{"formula": "NbVO5", "sg": "P2_1/m, No. 11", "xc": "r2SCAN", "volume [Å³ per atom]": 13.1}
{"formula": "La3Y2ScO9", "sg": "Cm", "case": "Lu substituting for Y (site 2 of 2), 1 in 4", "xc": "r2SCAN", "theoretical widest gap near the Fermi level [eV]": 4.129, "theoretical gap between filled and empty levels [eV]": 4.129}